With rev-vdW-DF2, we obtain for Zr2VS4Se2 in P3m1 a volume of 22 Å³/atom. Calculations on alpha-PbO2-type GeO2 in Pbcn (-3% biaxial strain in the (010) plane, other dimensions held) with MS-B86bl yield a computed smallest direct gap of 2.874 eV. When unstrained GeO2 (rutile, P42/mnm) is measured, the band gap is 4.68 eV. With r²SCAN, we obtain for rhombohedral BeHg2ZnTe4 in R3m a volume of 30 Å³/atom. With r²SCAN, we obtain for Ga3AlBAs5 in R3m a shear modulus (Hill average) of 50.71 GPa, a Young's modulus (Hill average) of 125.4 GPa, an elastic constant C11 of 146.6 GPa, an elastic constant C12 of 45.95 GPa and an elastic constant C13 of 37.55 GPa.